Calculated properties

aqueous conversion of [In(C4H4O6)(OH)(H2O)2] (octahedral, singlet, ligand bound by 1 alcohol OH and 2 carboxyl O, protonated at alcohol O and coordinated alcohol O) to [In(C4H4O6)(OH)(H2O)5] (pentagonal bipyramidal, singlet, ligand bound by 1 carboxyl O, protonated at alcohol O ×2), balanced by liquid water; ligand, in any protonation state: L-tartrate / ωB97M-V/SMD//B3LYP-D4 with 12 explicit outer waters and a learned potential's vibrations (remark: not checked against measurements; unsure by about 10 kJ/mol) / Gibbs energy change under standard-state conditions at 25 °C 21.0 kJ mol⁻¹
aqueous conversion of [Zn(C6H5O7)(OH)(H2O)]²⁻ (distorted trigonal bipyramidal, singlet, ligand bound by 1 alcohol OH and 2 carboxyl O, protonated at coordinated alcohol O) to [Zn(C6H5O7)(OH)]²⁻ (tetrahedral, singlet, ligand bound by 1 alcohol OH and 2 carboxyl O, protonated at coordinated alcohol O), balanced by liquid water; ligand, in any protonation state: citrate / ωB97M-V/SMD//B3LYP-D4 with no outer waters (remark: not checked against measurements) / Gibbs energy change under standard-state conditions at 25 °C -0.8 kJ mol⁻¹
the aqueous conversion of [Ni(HO2)2(H2O)4] (octahedral, triplet, ligand bound by 2 O, protonated at O ×2) to [Ni(HO2)(H2O2)(OH)(H2O)3] (octahedral, triplet, ligand bound by 2 OH, protonated at O and coordinated O ×2), balanced by liquid water; ligand, in any protonation state: peroxide / ωB97M-V/SMD//B3LYP-D4 with 12 explicit outer waters and a learned potential's vibrations (remark: not checked against measurements; unsure by about 10 kJ/mol) / Gibbs energy change under standard-state conditions at 25 °C 27.0 kJ mol⁻¹
aqueous conversion of [In(C6H4O2)2(H2O)2]⁻ (octahedral, singlet, ligand bound by 4 phenolic O) to [In(C6H4O2)(C6H5O2)(OH)(H2O)2]⁻ (octahedral, singlet, ligand bound by 3 phenolic O, protonated at phenolic O), balanced by liquid water; ligand, in any protonation state: catecholate / PBE0-D3(BJ)/SMD//B3LYP-D4 with no outer waters (remark: not checked against measurements) / Gibbs energy change under standard-state conditions at 25 °C 22.1 kJ mol⁻¹